We ran r2SCAN+SOC on Ag3 La1 Zn1 (space group Cm, No. 8) and found that its volume is 21.3 Å³ per atom.
When C1 Mg1 Sc2 (space group R-3m, No. 166) is calculated with MS2, the volume is 19.3 Å³ per atom.
We ran PBEsol on Cu2GeO2 (space group C2/c) and found that its volume is 12.4 Å³ per atom.
When Ag2 In1 (space group Cmcm, No. 63) is calculated with PBEsol, the volume is 18.3 Å³ per atom.
We ran r2SCAN on ordered Cd0.25Zn0.75S (space group Amm2, No. 38) and found that its volume is 20.9 Å³ per atom.
When Co2 Ir3 Ti3 (space group P-62m, No. 189) (-2.4% uniaxial strain along [0001]) is calculated with HISS, the volume is 13.2 Å³ per atom.
We ran LAK on Ca1 O2 Pb1 S1 (space group P4mm, No. 99) and found that its volume is 19.3 Å³ per atom.
We ran PBEsol+D3(BJ)+SOC on Al3 In1 P2 Sb2 (space group R3m, No. 160) (+0.5% biaxial strain in the (0001) plane) and found that its volume is 25.3 Å³ per atom.
When Ti2Rh (space group I4/mmm) is calculated with AM05, the volume is 14.8 Å³ per atom.
We ran r2SCAN on Cr1 Ti2 (space group Cmcm, No. 63) and found that its volume is 15.1 Å³ per atom.
We ran PBEsol on N1 Zr2 (space group Pnnm, No. 58) and found that its volume is 15.7 Å³ per atom.
When BaAg4La (space group F-43m) is calculated with HSE06, the volume is 25.3 Å³ per atom.